First-principles data

r²SCAN molecular dynamics gives one impact of a neutral 50 eV Ne atom on fluorinated monoclinic HfO2(-111), with 18.3 F per nm² (incident along the normal, aimed at a point 0.1 Å from the highest Hf atom, on a line that passes 0.54 Å from F 1.8 Å above the top and 0.10 Å from Hf at the top, slab at 0 K, depths below the host's highest atom, negative above it) (remark: one trajectory, not a mean) a kinetic energy of the slab (at 263.6 fs) of 10.19 eV.